First-principles data

At the SCAN level, ordered Y3In0.5Ga0.5N4 (space group C2/m) (remark: doubtful: it includes the strain energy of another functional's geometry) shows a formation energy per atom of -1.49 eV per atom. According to r²SCAN, SnSiC2 (space group P3m1) (remark: doubtful: it includes the strain energy of another functional's geometry) has a formation energy per atom of 0.36 eV per atom. According to r²SCAN, ZnHg2SeTe2 (space group Imm2) (remark: doubtful: it includes the strain energy of another functional's geometry) has a formation energy per atom of -0.34 eV per atom. At the rVV10 level, Al2IrMn (space group P4/mmm) (remark: doubtful: it includes the strain energy of another functional's geometry) shows a formation energy per atom of -0.57 eV per atom. At the GGA-PBEsol level, SnIn2La (space group P4/mmm) (remark: doubtful: it includes the strain energy of another functional's geometry) shows a formation energy per atom of -0.57 eV per atom. According to LDA, InGaSeTe (space group P42/mcm) (remark: doubtful: it includes the strain energy of another functional's geometry) has a formation energy per atom of -0.34 eV per atom. According to optB88-vdW, WZrLi2O6 (space group R3) (remark: doubtful: it includes the strain energy of another functional's geometry) has a formation energy per atom of -2.84 eV per atom. According to optB86b-vdW, PtMo2 (space group R32) (remark: doubtful: it includes the strain energy of another functional's geometry) has a formation energy per atom of -0.13 eV per atom. According to PET-MAD-S 1.6+D3(BJ) (machine-learned potential), ordered Sc0.5Al0.5N (space group R-3m) has a formation energy per atom of -1.88 eV per atom. According to GGA-PBE, ordered Cd0.25Zn0.75Te (space group P3m1) has a formation energy per atom of -0.44 eV per atom. According to GGA-PBEsol, Cu4Ni (space group R-3m) has a formation energy per atom of 0.00 eV per atom. At the PET-OMat-S (machine-learned potential) level, ordered InSb0.75As0.25 (space group P-43m) shows a formation energy per atom of -0.13 eV per atom. According to GGA-PBE, Ti2TaCu3 (space group P3m1) (remark: doubtful: it includes the strain energy of another functional's geometry) has a formation energy per atom of 0.20 eV per atom. According to PBE+D3(BJ), ScSbSeTe2 (space group R3m) has a formation energy per atom of -0.77 eV per atom. At the SCAN level, Ta2ZrC3 (space group C2/c) (remark: doubtful: it includes the strain energy of another functional's geometry) shows a formation energy per atom of -0.78 eV per atom. According to MACE-MPA-0 (machine-learned potential), SnCdZnO3 (space group P4mm) (remark: doubtful: it includes the strain energy of another functional's geometry) has a formation energy per atom of -1.09 eV per atom.